Simulation summary

compound	system	method	remark	result
O on C's site with added H near the interface of nitrided SiO2 on the polar faces of 4H-SiC	3.3 Å into 4H-SiC from interface 1, Si face (0001) of 4H-SiC against nitrided SiO2	HSE	one site in one model; this method missed its lab check	isotropic hyperfine coupling constant A_iso of the 29Si nucleus with the most spin density, charge state +2 -321.0 MHz
regular Si-Si bond with added NH near the interface of SiO2 on Si(001)	0.2 Å into the a-SiO2 from interface 2	HSE	one site in one model; this method missed its lab check	isotropic hyperfine coupling constant A_iso of the 29Si nucleus with the most spin density, charge state +1 -370.7 MHz